First-principles data

Task: estimate the r2SCAN result for the MnFeNiGa (1 1 0) surface (F-43m) (8.0-Å-thick slab) (remark: doubtful: it includes the strain energy of another functional's geometry).
Answer: γ_surf 1.92 J/m2

Q: What does rev-vdW-DF2 give for Al2SnBr6 (R3)?
A: The volume is 32.8 Å³ per atom.